DFT-r2SCAN run on intermetallic Ca₂Ni₂Zn₃ [C2/m] finished: elastic constant (C11) = 86.5 GPa, elastic constant (C12) = 34.8 GPa, elastic constant (C13) = 36.1 GPa, elastic constant (C22) = 126 GPa, elastic constant (C23) = 75.8 GPa, elastic constant (C33) = 112 GPa
r²SCAN+rVV10 run on C26H22N4O6 [P-1] finished: elastic constant (C24) = 2.2 GPa, elastic constant (C25) = 0.8 GPa, elastic constant (C26) = 5.7 GPa, elastic constant (C34) = -4.7 GPa, elastic constant (C35) = -3.6 GPa, elastic constant (C36) = 1.0 GPa
DFT-r2SCAN run on Sr₂Ru₂Si₂B [C2/m] finished: elastic constant (C46) = 1.6 GPa
r²SCAN+rVV10 run on C₃H₅N₅O [P2₁/c] finished: elastic constant (C44) = 7.4 GPa, elastic constant (C55) = 17.5 GPa, elastic constant (C66) = 11.0 GPa, elastic constant (C15) = -12.5 GPa, elastic constant (C25) = -10.5 GPa, elastic constant (C35) = -4.4 GPa
DFT-r2SCAN run on CuZn₂AsO₆ [C2/c] finished: elastic constant (C11) = 243 GPa, elastic constant (C12) = 113 GPa, elastic constant (C13) = 99.5 GPa, elastic constant (C22) = 329 GPa, elastic constant (C23) = 119 GPa, elastic constant (C33) = 281 GPa
DFT-r2SCAN run on Sc₃AsSe₂ [C2/m] finished: elastic constant (C11) = 154 GPa, elastic constant (C12) = 46.3 GPa, elastic constant (C13) = 59.1 GPa, elastic constant (C22) = 154 GPa, elastic constant (C23) = 60.1 GPa, elastic constant (C33) = 137 GPa
DFT-r2SCAN run on intermetallic Y₈ZnAl₂ [C2/m] finished: elastic constant (C44) = 42.5 GPa, elastic constant (C55) = 14.0 GPa, elastic constant (C66) = 35.7 GPa, elastic constant (C15) = -2.3 GPa, elastic constant (C25) = 0.3 GPa, elastic constant (C35) = -4.0 GPa
DFT-r2SCAN run on calcium zinc silicide Ca₃Zn₃Si [C2/m] finished: elastic constant (C46) = 2.3 GPa
r²SCAN+rVV10 run on C13H11BrO2 [P21] finished: elastic constant (C46) = -0.1 GPa
DFT-r2SCAN run on Sc8Ni3 [C2/m] finished: elastic constant (C44) = 37.5 GPa, elastic constant (C55) = 17.8 GPa, elastic constant (C66) = 38.6 GPa, elastic constant (C15) = -1.8 GPa, elastic constant (C25) = -0.3 GPa, elastic constant (C35) = -6.1 GPa
DFT-r2SCAN run on hafnium oxide HfO₂ [Pbca] finished: elastic constant (C11) = 412 GPa, elastic constant (C12) = 195 GPa, elastic constant (C13) = 172 GPa, elastic constant (C22) = 320 GPa, elastic constant (C23) = 102 GPa, elastic constant (C33) = 394 GPa
r²SCAN+rVV10 run on C₂₆H₂₈O₂S₄ [P1̄] finished: elastic constant (C45) = 4.9 GPa, elastic constant (C46) = -3.4 GPa, elastic constant (C56) = -3.4 GPa
r²SCAN+U run on Ca₂MnAsO₆ [P2₁/m] finished: elastic constant (C11) = 272 GPa, elastic constant (C12) = 97.6 GPa, elastic constant (C13) = 112 GPa, elastic constant (C22) = 326 GPa, elastic constant (C23) = 100 GPa, elastic constant (C33) = 277 GPa
DFT-r2SCAN run on intermetallic TiRhPdZn [I4̄m2] finished: elastic constant (C11) = 253 GPa, elastic constant (C12) = 156 GPa, elastic constant (C13) = 163 GPa, elastic constant (C33) = 253 GPa, elastic constant (C44) = 98.4 GPa, elastic constant (C66) = 124 GPa
DFT-r2SCAN run on Y3SbO3 [C2/m] finished: elastic constant (C11) = 168 GPa, elastic constant (C12) = 79.2 GPa, elastic constant (C13) = 65.2 GPa, elastic constant (C22) = 203 GPa, elastic constant (C23) = 79.0 GPa, elastic constant (C33) = 155 GPa
DFT-r2SCAN run on intermetallic VFe₄Ir [C2/m] finished: elastic constant (C44) = 129 GPa, elastic constant (C55) = 110 GPa, elastic constant (C66) = 135 GPa, elastic constant (C15) = -36.8 GPa, elastic constant (C25) = 2.8 GPa, elastic constant (C35) = 29.1 GPa
r²SCAN+U run on BaFe₂(P₂O₇)F₂ [Pmmn] finished: elastic constant (C11) = 165 GPa, elastic constant (C12) = 78.8 GPa, elastic constant (C13) = 67.5 GPa, elastic constant (C22) = 114 GPa, elastic constant (C23) = 57.0 GPa, elastic constant (C33) = 105 GPa
r²SCAN+rVV10 run on BaAg₂AsSe₄ [I222] finished: elastic constant (C44) = 4.1 GPa, elastic constant (C55) = 11.8 GPa, elastic constant (C66) = 14.9 GPa
r²SCAN+rVV10 run on Cu₂MnSnTe₂Se₂ [C2] finished: elastic constant (C44) = 28.9 GPa, elastic constant (C55) = 18.6 GPa, elastic constant (C66) = 27.7 GPa, elastic constant (C15) = -6.0 GPa, elastic constant (C25) = 0.4 GPa, elastic constant (C35) = 8.3 GPa
DFT-r2SCAN run on strontium palladium phosphide Sr₂Pd₆P [C2/m] finished: elastic constant (C11) = 147 GPa, elastic constant (C12) = 70.3 GPa, elastic constant (C13) = 93.6 GPa, elastic constant (C22) = 156 GPa, elastic constant (C23) = 79.7 GPa, elastic constant (C33) = 141 GPa
DFT-r2SCAN run on NiPd2Cu6 [C2/m] finished: elastic constant (C46) = -0.4 GPa
DFT-r2SCAN run on intermetallic Zr₃Sn [Cmcm] finished: elastic constant (C44) = 35.4 GPa, elastic constant (C55) = 64.9 GPa, elastic constant (C66) = 40.9 GPa
DFT-r2SCAN run on orthorhombic perovskite CaIrO₃ finished: elastic constant (C44) = 48.7 GPa, elastic constant (C55) = 104 GPa, elastic constant (C66) = 80.4 GPa
r²SCAN+rVV10 run on Cu2SnTe3 [Imm2] finished: elastic constant (C11) = 88.0 GPa, elastic constant (C12) = 27.9 GPa, elastic constant (C13) = 46.9 GPa, elastic constant (C22) = 93.8 GPa, elastic constant (C23) = 42.8 GPa, elastic constant (C33) = 73.4 GPa
DFT-r2SCAN run on intermetallic MgRh₂Al [P4/mmm] finished: elastic constant (C11) = 310 GPa, elastic constant (C12) = 98.4 GPa, elastic constant (C13) = 108 GPa, elastic constant (C33) = 300 GPa, elastic constant (C44) = 101 GPa, elastic constant (C66) = 94.1 GPa
DFT-r2SCAN run on magnesium indium nitride MgIn₂N₂ [R3̄m] finished: elastic constant (C11) = 216 GPa, elastic constant (C12) = 84.3 GPa, elastic constant (C13) = 42.1 GPa, elastic constant (C33) = 262 GPa, elastic constant (C44) = 45.6 GPa, elastic constant (C14) = -4.3 GPa
r²SCAN+U run on Sr₂CoO₃Cl [P2₁/m] finished: elastic constant (C11) = 102 GPa, elastic constant (C12) = 89.9 GPa, elastic constant (C13) = 44.9 GPa, elastic constant (C22) = 147 GPa, elastic constant (C23) = 39.7 GPa, elastic constant (C33) = 79.8 GPa
DFT-r2SCAN run on Sc2Fe2CP2 [C2/m] finished: elastic constant (C11) = 234 GPa, elastic constant (C12) = 60.4 GPa, elastic constant (C13) = 25.6 GPa, elastic constant (C22) = 304 GPa, elastic constant (C23) = 100 GPa, elastic constant (C33) = 244 GPa
r²SCAN+rVV10 run on C28H22N4O2 [P-1] finished: elastic constant (C11) = 17.0 GPa, elastic constant (C12) = 14.3 GPa, elastic constant (C13) = 4.6 GPa, elastic constant (C22) = 21.4 GPa, elastic constant (C23) = 7.7 GPa, elastic constant (C33) = 38.8 GPa
DFT-r2SCAN run on intermetallic CaMg₆Zn₆ [Immm] finished: elastic constant (C11) = 102 GPa, elastic constant (C12) = 35.4 GPa, elastic constant (C13) = 31.2 GPa, elastic constant (C22) = 109 GPa, elastic constant (C23) = 19.5 GPa, elastic constant (C33) = 114 GPa
DFT-r2SCAN run on scheelite-type LiYbF₄ finished: elastic constant (C11) = 136 GPa, elastic constant (C12) = 57.3 GPa, elastic constant (C13) = 66.0 GPa, elastic constant (C33) = 182 GPa, elastic constant (C44) = 42.3 GPa, elastic constant (C66) = 20.6 GPa
r²SCAN+rVV10 run on lanthanum bismuth sulfide LaBiS₃ [P2₁/m] finished: elastic constant (C44) = 25.5 GPa, elastic constant (C55) = 14.0 GPa, elastic constant (C66) = 42.7 GPa, elastic constant (C15) = -7.2 GPa, elastic constant (C25) = -2.1 GPa, elastic constant (C35) = -8.3 GPa